compound & method & remark & result \\
\hline
H interstitial in amorphous In-Ga-Zn-O (In:Ga:Zn = 4:2:3) & DD-PBE0 & a learned potential made the glass; not checked against measurements & inter-sample SD of the (+1/-1) defect transition level from each charge state's minimum-energy site (non-hydride configurations excluded at q = -1) 0.19 eV \\
H interstitial in amorphous In-Ga-Zn-O (In:Ga:Zn = 5:1:6) & HSE06 & a learned potential made the glass; not checked against measurements; the RPA puts such levels lower in energy & inter-sample SD of the (+1/-1) defect transition level from each charge state's minimum-energy site (non-hydride configurations excluded at q = -1) 0.11 eV \\
interstitial H in amorphous In-Ga oxide (In:Ga = 1:1) & r2SCAN & a learned potential made the glass; not checked against measurements; the RPA puts such levels lower in energy; some of its traps are shallow in r2SCAN, and may ionise in a larger cell & SD over samples of the (+1/-1) charge-transition level between the most stable sites of each charge 0.19 eV \\
interstitial H in amorphous In-Ga-Zn oxide (In:Ga:Zn = 1:2:1) & DD-PBE0 & a learned potential made the glass; not checked against measurements & inter-sample SD of the (+1/-1) defect transition level from each charge state's minimum-energy site (non-hydride configurations excluded at q = -1) 0.19 eV; SD over samples of the (+1/-1) charge-transition level between the most stable sites of each charge 0.23 eV \\
interstitial H in amorphous In-Ga-Zn oxide (In:Ga:Zn = 1:3:6) & r2SCAN & a learned potential made the glass; not checked against measurements; the RPA puts such levels lower in energy; some of its traps are shallow in r2SCAN, and may ionise in a larger cell & SD over samples of the (+1/-1) charge-transition level between the most stable sites of each charge 0.24 eV \\
O-site vacancy in 3:1 In:Ga amorphous oxide (cation atomic ratio) & HSE06 (relaxed in HSE06) & a learned potential made the glass; not checked against measurements; the RPA puts such levels lower in energy; some of its traps are shallow in r2SCAN, and may ionise in a larger cell & SD over samples of the (+2/0) charge-transition level between the most stable sites of each charge 0.12 eV \\
H interstitial in amorphous In-Ga-Zn-O (In:Ga:Zn = 3:1:1) & HSE06 & a learned potential made the glass; not checked against measurements; the RPA puts such levels lower in energy; some of its traps are shallow in r2SCAN, and may ionise in a larger cell & SD over samples of the (+1/-1) charge-transition level between the most stable sites of each charge 0.13 eV \\
an O vacancy in amorphous In-Zn oxide (In:Zn = 1:1) & HSE06 & a learned potential made the glass; not checked against measurements; the RPA puts such levels lower in energy; some of its traps are shallow in r2SCAN, and may ionise in a larger cell & SD over samples of the (+2/0) charge-transition level between the most stable sites of each charge 0.12 eV \\
interstitial H in amorphous In-Ga oxide (In:Ga = 1:5) & HSE06 (relaxed in HSE06) & a learned potential made the glass; not checked against measurements; the RPA puts such levels lower in energy & inter-sample SD of the (+1/-1) defect transition level from each charge state's minimum-energy site (non-hydride configurations excluded at q = -1) 0.19 eV; SD over samples of the (+1/-1) charge-transition level between the most stable sites of each charge 0.19 eV \\
oxygen vacancy, low-density amorphous InGaZnO$_4$, 5.53 g/cc & r2SCAN & a learned potential made the glass; not checked against measurements; the RPA puts such levels lower in energy & SD over samples of the (+2/0) charge-transition level between the most stable sites of each charge 0.11 eV \\
H_i in a-In-Zn-O (In:Zn = 2:1) & r2SCAN & a learned potential made the glass; not checked against measurements; the RPA puts such levels lower in energy & inter-sample SD of the (+1/-1) defect transition level from each charge state's minimum-energy site (non-hydride configurations excluded at q = -1) 0.07 eV \\
an O vacancy in amorphous In-Ga-Zn oxide (In:Ga:Zn = 10:1:1) & HISS & a learned potential made the glass; not checked against measurements; some of its traps are shallow in r2SCAN, and may ionise in a larger cell & SD over samples of the (+2/0) charge-transition level between the most stable sites of each charge 0.16 eV \\
H interstitial in amorphous In-Ga-Zn-O (In:Ga:Zn = 4:1:1) & r2SCAN & a learned potential made the glass; not checked against measurements; the RPA puts such levels lower in energy & inter-sample SD of the (+1/-1) defect transition level from each charge state's minimum-energy site (non-hydride configurations excluded at q = -1) 0.16 eV \\
O-site vacancy in 1:3 In:Zn amorphous oxide (cation atomic ratio) & HSE06 (relaxed in HSE06) & a learned potential made the glass; not checked against measurements; the RPA puts such levels lower in energy; some of its traps are shallow in r2SCAN, and may ionise in a larger cell & SD over samples of the (+2/0) charge-transition level between the most stable sites of each charge 0.18 eV \\
V_O defect in amorphous In-Ga-Zn oxide, In/Ga/Zn = 2/3/1 & HSE06 (relaxed in HSE06) & a learned potential made the glass; not checked against measurements; the RPA puts such levels lower in energy & SD over samples of the (+2/0) charge-transition level between the most stable sites of each charge 0.09 eV \\
H_i in a-Ga-Zn-O (Ga:Zn = 5:1) & r2SCAN & a learned potential made the glass; not checked against measurements; the RPA puts such levels lower in energy & inter-sample SD of the (+1/-1) defect transition level from each charge state's minimum-energy site (non-hydride configurations excluded at q = -1) 0.12 eV; SD over samples of the (+1/-1) charge-transition level between the most stable sites of each charge 0.15 eV \\
V_O defect in amorphous In-Ga-Zn oxide, In/Ga/Zn = 5/1/3 & DD-PBE0 & a learned potential made the glass; not checked against measurements; some of its traps are shallow in r2SCAN, and may ionise in a larger cell & SD over samples of the (+2/0) charge-transition level between the most stable sites of each charge 0.11 eV \\
V_O defect in amorphous In-Ga-Zn oxide, In/Ga/Zn = 3/1/2 & HSE06 (relaxed in HSE06) & a learned potential made the glass; not checked against measurements; the RPA puts such levels lower in energy; some of its traps are shallow in r2SCAN, and may ionise in a larger cell & SD over samples of the (+2/0) charge-transition level between the most stable sites of each charge 0.17 eV \\
H_i in a-Ga-Zn-O (Ga:Zn = 2:1) & DD-PBE0 & a learned potential made the glass; not checked against measurements & inter-sample SD of the (+1/-1) defect transition level from each charge state's minimum-energy site (non-hydride configurations excluded at q = -1) 0.21 eV; SD over samples of the (+1/-1) charge-transition level between the most stable sites of each charge 0.18 eV \\